Sc3CoRuGa4 [P-6]; r²SCAN; calculated density 6.47 g cm⁻³; energy above the lowest-energy combination of other phases 27 meV/atom; cohesive energy (E_coh) 4.45 eV/atom; density of states at the Fermi level 0.48 per eV per atom
RbPtTe [P63/mmc]; r²SCAN; net magnetization 0.00 Bohr magnetons per atom
Cs2Zn3TeS3 [Cc]; r²SCAN+rVV10; average volume per atom 27.4 Å³ per atom
CuS2 [Pnnm]; r²SCAN+rVV10; E_form -0.21 eV/atom
Mg6Cu16Si7 [Fm-3m]; r²SCAN+rVV10; net magnetization 0.00 Bohr magnetons per atom
PtAl2O4H [R-3m]; PBE; net magnetization 0.00 Bohr magnetons per atom
LiNiO2 [I41/amd]; r²SCAN+U+rVV10; net magnetization 0.00 Bohr magnetons per atom
YCuOSe [P4/nmm]; r²SCAN+rVV10; calculated density 6.37 g cm⁻³; energy above the lowest-energy combination of other phases 8 meV/atom; cohesive energy (E_coh) 5.72 eV/atom
NaSnF3 [P63mc]; HSE06+D3; average volume per atom 17.4 Å³ per atom
CsAu3S2 [P63/mmc]; HSEsol; net magnetization 0.00 Bohr magnetons per atom
MoFeB [Pnma], ISPIN = 1; r²SCAN; E_form -0.20 eV/atom
Tl2HgO2 [P21/c]; rev-vdW-DF2; E_form -0.54 eV/atom